Calculated properties

V₂TiRuO₈ (Cm, No. 8), fixed HfTiV₂O₈ cell
functional: GGA-PBE
net magnetization: 0.03 μB per atom

CuAlCr2Se6 (R3)
functional: HSE
net magnetization: 0.47 μB per atom

K2CrI6O18 (P-1)
functional: PBE+U
net magnetization: 0.07 μB per atom

pyrochlore Ni₂Hg₂OF₆
functional: PBE+U
net magnetization: 0.00 μB per atom

Mn₃RbF₁₂ (I4/m, No. 87)
functional: r²SCAN
net magnetization: 0.62 μB per atom

VOCl (Pmmn, No. 59), ε_biax = -1.6% in the (001) plane
functional: LDA
net magnetization: 0.67 μB per atom

MnP-type FeP (Pnma, No. 62), ε_biax = -0.5% in the (001) plane
functional: GGA-PBE
net magnetization: 0.00 μB per atom

Ru₃VZr₂Si₃ (Amm2, No. 38), +5.4% [100]/[010] shear strain
functional: LDA
net magnetization: 0.00 μB per atom

LiVBr4 (I41md)
functional: HSE03
net magnetization: 0.33 μB per atom

Cr₂YLaO₆ (R3, No. 146), +1% [0001] uniaxial strain
functional: GGA-PBEsol
net magnetization: 0.00 μB per atom

PtCoFe₂ (Immm, No. 71)
functional: r²SCAN+rVV10
net magnetization: 2.07 μB per atom

Ni₂PtFe (R-3m, No. 166)
functional: GGA-PBEsol
net magnetization: 1.06 μB per atom

NiCoMn (I4mm, No. 107)
functional: GGA-PBEsol
remark: not the ground state
net magnetization: 1.37 μB per atom

hexagonal FeSe (P6₃/mmc, No. 194), ε_biax = -1.5% in the (0001) plane
functional: LDA
net magnetization: 1.02 μB per atom

cubic WNiSr₂O₆ (Fm-3m, No. 225), ε_biax = -1.6% in the (111) plane
functional: GGA-PBEsol
net magnetization: 0.20 μB per atom

O3-VNaS₂
functional: r²SCAN
net magnetization: 0.50 μB per atom

TaRuBa₂O₆ (Fm-3m, No. 225)
functional: TPSS
net magnetization: 0.10 μB per atom

CoCrV2O8 (C2/m)
functional: PBE+U
net magnetization: 0.08 μB per atom

MgVO3 (Cmcm)
functional: PBE0
net magnetization: 0.20 μB per atom

FeMnNa₂F₇ (Imma, No. 74)
functional: PBE+U
net magnetization: 0.00 μB per atom

CrGeTe₂ (Pnnm, No. 58), ε_biax = -0.8% in the (001) plane
functional: GGA-PBE
net magnetization: 1.00 μB per atom

CrMo₂Zr₃N₆ (P3m1, No. 156)
functional: GGA-PBEsol
remark: not the ground state
net magnetization: 0.17 μB per atom

TiZr₂NbO₈ (C222, No. 21)
functional: GGA-PBE
remark: doubtful
net magnetization: 0.05 μB per atom

Ag₅Co₃Ru₂ (P-6m2, No. 187)
functional: GGA-PBE
net magnetization: 0.43 μB per atom